Simulation summary

compound  symmetry  system  theory  remark  computed width of the largest electronic gap close to E_F [eV]  computed HOMO-LUMO energy gap ΔE_HL [eV]
trigonal ScAl2N3  P-3m1  S substitutional on N (SN) (next to 1 Al and 4 Sc), 1 in 18  BLYP  doubtful: the moment doesn't fit the electron count, so bands are partly filled on this k-mesh  1.705  0.000
trigonal Ga2AlP3  P3m1  neutral F interstitial (F_i), 24-atom cell  HSE06+D3(BJ)  -  2.265  0.000